Calculated properties

With r²SCAN+rVV10, we obtain for lithium gallium diselenide (No. 122) a density of 4.24 g/cm3, a formation energy with respect to competing phases of -75 meV/atom and a cohesive energy E<sub>c</sub> of 3.56 eV atom⁻¹. When LiGaSe2 (Pna21) is measured, the density is 4.24 g/cm³ (single crystal, calculated from X-ray cell).
With r2SCAN, we obtain for Sc2InS (P63/mmc) (spin-orbit: if heavy) a ρ(300 K) for 8 nm × 8 nm wire (r2SCAN, SOC-corrected where applicable) of 44.2 μΩ-cm.